{"compound": "Mn1 O4 Ti1", "space_group": "P2/c", "system": "(001) surface, thickness t = 4.9 Å", "method": "DFT-r2SCAN", "remark": "not the ground state", "VBM depth below vacuum [eV]": 6.98}
{"compound": "SiS", "space_group": "Cmc21", "system": "sheet, 4 layers", "method": "rVV10", "remark": "doubtful: the cells may differ in a second way, such as a distortion that only some of them made, so their differences needn't come from the stated change", "VBM depth below vacuum [eV]": 4.99}
{"compound": "ordered Cd₀.₆Hg₀.₄S₀.₈Te₀.₂", "space_group": "Imm2", "system": "(100) surface, thickness t = 8.5 Å", "method": "vdW-DF2", "VBM depth below vacuum [eV]": 5.62}
{"compound": "Fr2 I6 Th1", "space_group": "P3̄m1", "system": "(101̄0) surface, thickness t = 14.5 Å", "method": "HISS", "VBM depth below vacuum [eV]": 6.59}
{"compound": "ordered Mg₀.₅Zn₀.₅Te", "system": "(110)-oriented film, approximately 11 Å thick", "method": "DFT-PBEsol", "VBM depth below vacuum [eV]": 5.49}
{"compound": "Ag2 Na1 Se2 Tl1", "space_group": "P3̄m1", "system": "(112̄0) surface, thickness t = 6.7 Å", "method": "HISS+SOC", "VBM depth below vacuum [eV]": 5.46}
{"compound": "HgTl2SnI4", "space_group": "C2/m", "system": "(010) surface, 9.3 Å film", "method": "DFT-PBEsol", "VBM depth below vacuum [eV]": 5.44}
{"compound": "Ge3 O8 Zn2", "system": "(100)-oriented film, about 10 Å thick, orientation given in the ordered crystal's axes, with magnesium in place of the outermost zinc", "method": "DFT-HSE06", "VBM depth below vacuum [eV]": 6.51}
{"compound": "ScGa2AlO6", "space_group": "C2/c", "system": "(001) surface, 5.2 Å film", "method": "DFT-PBEsol", "VBM depth below vacuum [eV]": 7.03}
{"compound": "Ag2 Be1 S4 Sn1", "space_group": "I4̄", "system": "(100) surface, thickness t = 5.6 Å", "method": "DFT-r2SCAN", "VBM depth below vacuum [eV]": 5.82}
{"compound": "Cd1 Ge1 K2 O4", "space_group": "I4̄", "system": "(100) surface, thickness t = 8.8 Å", "method": "vdW-DF2", "VBM depth below vacuum [eV]": 6.02}
{"compound": "Ag1 Ga1 La1 Sc1", "space_group": "F4̄3m", "system": "(110) surface, thickness t = 5.1 Å", "method": "HISS", "VBM depth below vacuum [eV]": 2.86}